{"compound": "BaLa2Zn3", "space_group": "P4/mmm", "method": "GGA-PBEsol", "DOS near EF (about ±0.2 eV) [states/eV per atom]": 0.863}